Computed values

DFT (PBEsol) run on W2Se3Te, sheet (remark: doubtful) finished: E_vac − E_VBM = 4.97 eV
HSE06 hybrid DFT run on (0 1 0) Ag2 Hg1 Se3 Si1 Te1 surface (Cm, monoclinic), 4.2 Å thick film finished: E_vac − E_VBM = 5.79 eV
r2SCAN meta-GGA run on HgSbP (P3m1), (11-20) surface, 9.6 Å film finished: E_vac − E_VBM = 4.84 eV
rev-vdW-DF2 run on BaCuAs (I41md), (100) surface, 4.4 Å film finished: E_vac − E_VBM = 2.05 eV
r2SCAN+D3(BJ) run on I1 Sb1 Zn1 (Cmcm, orthorhombic), atomically thin sheet, 2-layer stack finished: E_vac − E_VBM = 4.97 eV
r2SCAN meta-GGA run on YSc2N3 (Cmcm), (100) surface, 5.7 Å film finished: E_vac − E_VBM = 3.71 eV
PBEsol+D3(BJ) run on TeSe2 (R-3m), sheet, 1 layer finished: E_vac − E_VBM = 5.63 eV
r2SCAN+D3(BJ) run on Nb1 Rh1 Se2 Te2 (Pm, monoclinic), atomically thin sheet, 1-layer-thick film (remark: doubtful) finished: E_vac − E_VBM = 5.20 eV
HSE06 hybrid DFT run on (1 0 0) Al1 As2 In2 Sb1 surface (I-4m2, tetragonal), 6.5 Å thick film finished: E_vac − E_VBM = 5.03 eV
DFT-LDA run on As1 I6 Li2 Tl1, (11-20)-cut slab, approximately 11 Å thick, indexed in the unit cell of the ordered structure finished: E_vac − E_VBM = 6.29 eV
DFT (PBEsol) run on BaI2O6 (C2/c), (110) surface, 12.3 Å film finished: E_vac − E_VBM = 6.31 eV
HISS run on (1 0 0) K2 Nb1 O4 Rb1 surface (I-42m, tetragonal), 14.8 Å thick film finished: E_vac − E_VBM = 6.68 eV